Calculated properties

We ran mBJ on the neutral oxygen vacancy (next to 1 Ga and 3 In) in In₂GaAlO₆ [P-6m2, No. 187] (supercell of 30 atoms) and found that its theoretical gap between filled and empty levels is 1.499 eV.